Calculated properties

Task: estimate the r2SCAN result for orthorhombic GeSiTaTi in Pmm2 (-2% strain applied along the [010] axis).
Answer: lattice constant a 3.599 Å, lattice constant b 7.476 Å, lattice constant c 4.676 Å, density 8.699 g/cm³, mean distance to the nearest neighbour 2.581 Å and shortest distance from Si to its first shell of neighbours 2.538 Å

Q: What does PBEsol give for MgZnO2 in P3m1 (P3m1 order with 33% unlike pairs)?
A: The computed band gap is 1.48 eV.
As measured, Mg0.5Zn0.5O (alloy) has a band gap of 4.5 eV (film).